{"formula": "Si(001)-(2×1):H surface (termination intact outside the sites involved)", "case": "band of the Ge-Si stretch of SiH3 bonded to Ge (mixed with the motion of the slab's own bonds; one mode per cell) at the reacting site after the step SiH4(g) → SiH3* + H* (at the two atoms of one dimer (bare Si and bare Ge)), 2.4 nm² cell", "xc": "rev-vdW-DF2", "remark": "not checked against measurements; the product may have lower forms", "IR intensity per cell with the field normal to the surface [km/mol]": 0.0}
{"formula": "amorphous SiO₂ with a surface OH density of 4.1 nm⁻²", "case": "band of the bend of OH bonded to Si (mixed with the Si-O stretch of OH bonded to Si; motion of the slab's own bonds; the lower in wavenumber of 2 such; one mode per cell) at the reacting site before the step O-SiHCl2* + H2O → O-SiHCl(OH)* + HCl (earlier: SiHCl3 binds at O-H and loses Cl as HCl), 1.5 nm² cell", "xc": "r2SCAN+rVV10", "remark": "not checked against measurements; one small patch, and a learned potential made the glass", "IR intensity per cell with the field normal to the surface [km/mol]": 0.5}